Simulation summary

- tetragonal BaPdAuAl2 intermetallic in #129: DFT (r2SCAN) resistivity times mean free path along worst axis 34.9 ×10⁻¹⁶ Ω m²
- tetragonal HfRu5Al4 intermetallic in #123: DFT (r2SCAN) resistivity times mean free path along worst axis 16.0 ×10⁻¹⁶ Ω m²
- orthorhombic Ba2Pd2GaAl intermetallic in #72: r2SCAN+rVV10 resistivity times mean free path along worst axis 69.9 ×10⁻¹⁶ Ω m²
- monoclinic Pd3Au2Zn4 intermetallic in #12: DFT (r2SCAN) resistivity times mean free path along worst axis 13.2 ×10⁻¹⁶ Ω m²
- Cs6PtCl2 in Pnnm: r2SCAN+rVV10 resistivity times mean free path along worst axis 672 ×10⁻¹⁶ Ω m²
- monoclinic As2 Ge1 Te3 Y6 in #12: r2SCAN+rVV10 resistivity times mean free path along worst axis 33.6 ×10⁻¹⁶ Ω m²
- hexagonal Ti5Si (titanium silicide) in #189: DFT (r2SCAN) resistivity times mean free path along worst axis 19.7 ×10⁻¹⁶ Ω m²
- hexagonal Y2Ni12P7 (yttrium nickel phosphide) in #174: DFT (r2SCAN) resistivity times mean free path along worst axis 57.6 ×10⁻¹⁶ Ω m²
- tetragonal ZrRh4Zn2Ga intermetallic in #123: DFT (r2SCAN) resistivity times mean free path along worst axis 22.8 ×10⁻¹⁶ Ω m²
- monoclinic Mg8NiGa2 intermetallic in #12: DFT (r2SCAN) resistivity times mean free path along worst axis 18.7 ×10⁻¹⁶ Ω m²
- hexagonal S1 Se3 Ta2 in #187: r2SCAN+rVV10 resistivity times mean free path along worst axis 108 ×10⁻¹⁶ Ω m², spin polarisation of current 14 %
- tetragonal La2NiRh3Sb4 (lanthanum nickel rhodium antimonide) in #115: DFT (r2SCAN) resistivity times mean free path along worst axis 26.9 ×10⁻¹⁶ Ω m²
- orthorhombic NiIr5 intermetallic in #38: DFT (r2SCAN) resistivity times mean free path along worst axis 14.8 ×10⁻¹⁶ Ω m²
- monoclinic Zr2Ag intermetallic in #12: DFT (r2SCAN) resistivity times mean free path along worst axis 23.4 ×10⁻¹⁶ Ω m²
- monoclinic Ca2MgTaO6 (calcium magnesium tantalum oxide) in #14: DFT (r2SCAN) resistivity times mean free path along worst axis 105 ×10⁻¹⁶ Ω m², spin polarisation of current -100 %
- orthorhombic V2Ru5Ge (vanadium ruthenium germanide) in #55: DFT (r2SCAN) resistivity times mean free path along worst axis 30.8 ×10⁻¹⁶ Ω m²
- orthorhombic La6Au5Ga intermetallic in #71: DFT (r2SCAN) resistivity times mean free path along worst axis 19.7 ×10⁻¹⁶ Ω m²
- monoclinic B1 Ge2 La2 Ru2 in #12: DFT (r2SCAN) resistivity times mean free path along worst axis 39.6 ×10⁻¹⁶ Ω m²
- DyRhGe2 in Immm: DFT (r2SCAN) resistivity times mean free path along worst axis 69.3 ×10⁻¹⁶ Ω m²
- tetragonal Sr2NiRh4Sn3 intermetallic in #115: DFT (r2SCAN) resistivity times mean free path along worst axis 36.9 ×10⁻¹⁶ Ω m²
- trigonal nickel diselenide (NiSe2) in #164: r2SCAN+rVV10 resistivity times mean free path along worst axis 15.1 ×10⁻¹⁶ Ω m²
- hexagonal LaHfPd4Al2 intermetallic in #187: DFT (r2SCAN) resistivity times mean free path along worst axis 30.7 ×10⁻¹⁶ Ω m²
- rhombohedral MgNiAs (magnesium nickel arsenide) in #166: DFT (r2SCAN) resistivity times mean free path along worst axis 14.3 ×10⁻¹⁶ Ω m²
- Ni6GeSb in P4/mmm: DFT (r2SCAN) resistivity times mean free path along worst axis 21.3 ×10⁻¹⁶ Ω m²
- orthorhombic VRhIr intermetallic in #63: DFT (r2SCAN) resistivity times mean free path along worst axis 13.7 ×10⁻¹⁶ Ω m²
- monoclinic Pd1 Sb3 Se6 in #11: r2SCAN+rVV10 resistivity times mean free path along worst axis 838 ×10⁻¹⁶ Ω m²
- CaPdSn in Pnma: DFT (r2SCAN) resistivity times mean free path along worst axis 30.9 ×10⁻¹⁶ Ω m²
- tetragonal ScMgRh intermetallic in #107: DFT (r2SCAN) resistivity times mean free path along worst axis 72.4 ×10⁻¹⁶ Ω m²
- monoclinic Ca8Pd2In intermetallic in #12: DFT (r2SCAN) resistivity times mean free path along worst axis 33.6 ×10⁻¹⁶ Ω m²
- orthorhombic W2Ir2PtB5 (tungsten iridium platinum boride) in #44: DFT (r2SCAN) resistivity times mean free path along worst axis 31.7 ×10⁻¹⁶ Ω m²
- trigonal PdRhIrO6 (palladium rhodium iridium oxide) in #163: DFT (r2SCAN) resistivity times mean free path along worst axis 62.1 ×10⁻¹⁶ Ω m², spin polarisation of current -97 %
- orthorhombic TaCoRuIr intermetallic in #47: DFT (r2SCAN) resistivity times mean free path along worst axis 20.0 ×10⁻¹⁶ Ω m²